First-principles data

When the removal of one surface atom as GeF2(g) on F-exchanged Ge(100)-(2×1):Cl (one Cl per dimer atom) with 3.1 Cl per nm² converted to F (1.28 nm² supercell) is calculated with RPBE//r²SCAN+rVV10 (remark: not checked against measurements; an upper bound), the minimum removal energy over the sites sampled, any ligands coming from the surface is 1.80 eV.